| crystal | symmetry | method | m_e* at 19° from [10−1] [m_0] | m_e* at 13° from [1−11] [m_0] | electron effective mass m* along a direction tilted 17° from the reciprocal axis b* [m_0] |
|---|---|---|---|---|---|
| triclinic CoY6I10 | P-1 | r2SCAN+rVV10 | 8.4 | 9.1 | 21 |